First-principles data

OH-terminated α-cristobalite SiO2(101) bearing 4.9 single Si–OH groups per square nanometer, N atom (in C6H17HfN2Se; bonded to 2 C and Hf; one of 2 alike) of the adsorbed product of the step O-Hf(NEtMe)3* + H2Se → O-Hf(NEtMe)2(SeH)* + HNEtMe (earlier: Hf(NEtMe)4 binds at O-H and loses NEtMe as HNEtMe), surface coverage 0.61 nm⁻² by r2SCAN ΔSCF on r2SCAN+rVV10 geometries (remark: not checked against measurements; the product may have lower forms) => core-level N 1s binding-energy shift (relative to N bonded to 2 C and Hf in gaseous Hf(NEtMe)4) 0.00 eV, initial-state part of the N 1s shift (relative to N bonded to 2 C and Hf in gaseous Hf(NEtMe)4) 0.58 eV, final-state (screening) part of the N 1s shift (relative to N bonded to 2 C and Hf in gaseous Hf(NEtMe)4) -0.58 eV